## HfO2 in Pca21, Ta on Hf's site, charge -2, spin 1/2, about C1 symmetry
r2SCAN on HSE06 geometries results
remark: this charge is never the stable one; the electron may be partly the host's own
net spin magnetization summed over all Hf sites: 0.14 electrons
net spin magnetization summed over all O sites: 0.26 electrons
net spin magnetization summed over all Ta sites: 0.60 electrons